First-principles data

[TeF5(H2O)]⁻ in aqueous solution, singlet octahedral complex
functional: B3LYP-D4/C-PCM with 12 explicit outer waters
mean bond length ⟨Te–F⟩: 2.045 Å
mean Te–O(water) bond distance: 2.796 Å
number of solute–H···OH₂ hydrogen bonds to the outer waters: 2
number of HOH···solute hydrogen bonds from the outer waters: 6

[TeOF4(OH)]⁻ in aqueous solution, singlet octahedral complex
functional: B3LYP-D4/C-PCM with 12 explicit outer waters
mean bond length ⟨Te–F⟩: 1.944 Å
mean Te–oxo bond distance: 1.847 Å
mean Te–O(hydroxo) distance: 1.916 Å
number of solute–H···OH₂ hydrogen bonds to the outer waters: 1
number of HOH···solute hydrogen bonds from the outer waters: 4

[TeF6]²⁻ dianion in the aqueous phase, singlet octahedral complex
functional: B3LYP-D4/C-PCM with 12 explicit outer waters
mean bond length ⟨Te–F⟩: 2.124 Å
number of solute–H···OH₂ hydrogen bonds to the outer waters: 0.00
number of HOH···solute hydrogen bonds from the outer waters: 7